{"formula": "bare Cu(111)", "case": "reaction Ru(tmm)(CO)3 → Ru(CO)3* + tmm* (Ru(tmm)(CO)3 = tricarbonyl(trimethylenemethane)ruthenium) at a full inhibitor layer of octylphosphonic acid (bound by OctPO3H2 → PC8H18O3* + ½ H2; 5.4 per nm²), less one molecule per cell,, 1.48 nm² cell, gas at 10 Pa", "xc": "transition-state theory on rev-vdW-DF2//r2SCAN+rVV10", "remark": "not checked against measurements; a surface atom is drawn up, over an unknown barrier; from a constrained structure, not a true saddle; its electronic state is in doubt; the inhibitors move aside, over an unknown barrier; the reference layer relaxed to a lower form; with estimated vibrations", "Arrhenius E_a of the reaction from the adsorbed state at 250 °C [eV]": 3.53, "log10 of the rate constant from the adsorbed state in s⁻¹ at 250 °C": -20.8, "log10 of the reaction probability at 250 °C": -36.2}
{"formula": "OH/H-terminated Si(100)-(2×1) (one of each per dimer, all OH on the same side of the dimer row)", "case": "reaction Si-H* + MoCl5 → Si-Cl* + MoHCl4 at a full inhibitor layer of (dimethylamino)trimethylsilane (bound by SiMe3(NMe2) + H* → SiC3H9* + C2H7N; 3.4 per nm²), 1.18 nm² cell, gas at 10 Pa", "xc": "transition-state theory on optB88-vdW//r2SCAN+rVV10", "remark": "not checked against measurements; from a constrained structure, not a true saddle; with estimated vibrations", "Arrhenius E_a of the reaction from the adsorbed state at 400 °C [eV]": 3.95, "log10 of the rate constant from the adsorbed state in s⁻¹ at 400 °C": -17.1, "log10 of the reaction probability at 400 °C": -28.7}
{"formula": "clean TiN(100)", "case": "reaction [C5H7O2]* + Zr(NMe2)4 → NMe2* + [C5H7O2]Zr(NMe2)3* (Zr(NMe2)4 = tetrakis(dimethylamido)zirconium) at a full inhibitor layer of acetylacetone (enol) (bound by Hacac → C5H7O2* + ½ H2; 3.4 per nm²), less one molecule per cell,, 1.78 nm² cell, gas at 10 Pa", "xc": "transition-state theory on r2SCAN+rVV10", "remark": "not checked against measurements; from a constrained structure, not a true saddle; the top may be a constrained point on the way into the layer; with estimated vibrations", "Arrhenius E_a of the reaction from the adsorbed state at 250 °C [eV]": 1.54, "log10 of the rate constant from the adsorbed state in s⁻¹ at 250 °C": -7.4, "lg(r_f / s⁻¹) per site, reverse reaction excluded, T = 250 °C": -15.8}
{"formula": "bare Ru(0001)", "case": "reaction imidazole → C3H3N2* + H* (by C-H scission), 1.01 nm² cell, gas at 10 Pa", "xc": "transition-state theory on r2SCAN+rVV10", "remark": "this method missed its lab check on sticking probabilities; a lower path may exist", "Arrhenius E_a of the reaction from the adsorbed state at 250 °C [eV]": 0.35, "log10 of the prefactor of the reaction from the adsorbed state in s⁻¹ at 250 °C": 13.9, "log10 of the rate constant from the adsorbed state in s⁻¹ at 250 °C": 10.6, "log10(k_−1/s⁻¹) for the reverse step at 250 °C": 5.9, "log10 of the reaction probability at 250 °C": 0.0}
{"formula": "a-SiO2 with a surface OH coverage of 4.1 per nm²", "case": "reaction C8H18O3P* + H2 → OctPO3H2 + H* at a full inhibitor layer of octylphosphonic acid (bound by OctPO3H2 + OH* → PC8H18O3* + H2O; 4.1 per nm²), 1.45 nm² cell, gas at 10 Pa", "xc": "transition-state theory on rev-vdW-DF2//r2SCAN+rVV10", "remark": "r2SCAN+rVV10 missed its lab check on layers' densities and losses; one patch of a glass that a learned potential made; the reference surface relaxed to a lower form; the slab has a lower form", "Arrhenius E_a of the reaction from the adsorbed state at 250 °C [eV]": 1.47, "log10 of the rate constant from the adsorbed state in s⁻¹ at 250 °C": -2.7, "log10(k_−1/s⁻¹) for the reverse step at 250 °C": 6.2, "k_B T² d ln k_des/dT for the gaseous product at 250 °C [eV]": 1.19, "log10 k_des (k_des in s⁻¹) for the gaseous product at 250 °C": 10.1, "log10 of the reaction probability at 250 °C": -16.5}
{"formula": "bare W(110)", "case": "reaction MoO2(acac)2 → MoO(acac)2* + O* (MoO2(acac)2 = bis(acetylacetonato)dioxomolybdenum) at a full inhibitor layer of acetylacetone (enol) (bound by Hacac → C5H7O2* + ½ H2; 2.7 per nm²), 1.48 nm² cell, gas at 10 Pa", "xc": "transition-state theory on r2SCAN+rVV10", "remark": "not checked against measurements; from a constrained structure, not a true saddle; other bonds change too; the inhibitors move aside, over an unknown barrier; the top may be a constrained point on the way into the layer; with estimated vibrations", "Arrhenius E_a of the reaction from the adsorbed state at 250 °C [eV]": 0.91, "log10 of the prefactor of the reaction from the adsorbed state in s⁻¹ at 250 °C": 12.1, "log10 of the rate constant from the adsorbed state in s⁻¹ at 250 °C": 3.3, "log10(k_−1/s⁻¹) for the reverse step at 250 °C": -2.2, "lg(r_f / s⁻¹) per site, reverse reaction excluded, T = 250 °C": -3.4}
{"formula": "amorphous HfO2 with 6.7 OH per nm²", "case": "reaction Hf(NMe2)4 → HfC8H24N4(H)* (in which the surface's O-H bond parts, with what it took from the surface in brackets; Hf(NMe2)4 = tetrakis(dimethylamido)hafnium) at a full inhibitor layer of pinacolborane (bound by HBpin + H* → BC6H12O2* + H2; 3.3 per nm²), 1.19 nm² cell, gas at 10 Pa", "xc": "transition-state theory on rev-vdW-DF2//r2SCAN+rVV10", "remark": "not checked against measurements; a higher saddle may lie on the way; one patch of a glass that a learned potential made; with estimated vibrations", "Arrhenius E_a of the reaction from the adsorbed state at 250 °C [eV]": 3.50, "log10 of the rate constant from the adsorbed state in s⁻¹ at 250 °C": -23.8, "log10(k_−1/s⁻¹) for the reverse step at 250 °C": 4.0, "lg(r_f / s⁻¹) per site, reverse reaction excluded, T = 250 °C": -34.1}
{"formula": "distorted cubic TaN(100), bare", "case": "reaction MoOCl4 → MoOCl3* + Cl*, 1.54 nm² cell, gas at 10 Pa", "xc": "transition-state theory on r2SCAN+rVV10", "remark": "this method missed its lab check on sticking probabilities; a bond of the adsorbed molecule is much longer than in the gas; a structure isn't fully relaxed; other bonds change too; the ideal slab's distortion is peculiar to this cell", "Arrhenius E_a of the reaction from the adsorbed state at 250 °C [eV]": 0.42, "log10 of the prefactor of the reaction from the adsorbed state in s⁻¹ at 250 °C": 12.7, "log10 of the rate constant from the adsorbed state in s⁻¹ at 250 °C": 8.7}
{"formula": "native oxide of Co metal (wurtzite CoO(0001) model, 5.7 bridging OH groups per nm²)", "case": "reaction C3H9OSi* + H2O → C3H10OSi + OH* at a full inhibitor layer of (dimethylamino)trimethylsilane (bound by SiMe3(NMe2) + H* → SiC3H9* + C2H7N; 2.8 per nm²), 1.40 nm² cell, gas at 10 Pa", "xc": "transition-state theory on HSE06-D3(BJ)//r2SCAN+rVV10", "remark": "r2SCAN+rVV10 missed its lab check on layers' densities and losses; a higher saddle may lie on the way; includes a rearrangement of the surface; the saddle may be that of another motion; the top comes before the co-reactant splits", "Arrhenius E_a of the reaction from the adsorbed state at 250 °C [eV]": 0.83, "log10 of the rate constant from the adsorbed state in s⁻¹ at 250 °C": 4.8}
{"formula": "a-Al2O3 with a surface OH coverage of 7.2 per nm²", "case": "reaction O-H* + MoO2(acac)2 → O-MoO2(acac)* + Hacac (MoO2(acac)2 = bis(acetylacetonato)dioxomolybdenum) at a full inhibitor layer of bis(dimethylamino)dimethylsilane (bound by SiMe2(NMe2)2 + H* → SiC4H12N* + C2H7N; 1.8 per nm²), 1.11 nm² cell, gas at 10 Pa", "xc": "transition-state theory on ωB97M-V//r2SCAN+rVV10", "remark": "not checked against measurements; a higher saddle may lie on the way; an unconfirmed saddle; crowded by its periodic images; one patch of a glass that a learned potential made; the slab has a lower form; with estimated vibrations", "Arrhenius E_a of the reaction from the adsorbed state at 250 °C [eV]": 0.78, "log10 of the rate constant from the adsorbed state in s⁻¹ at 250 °C": 2.6}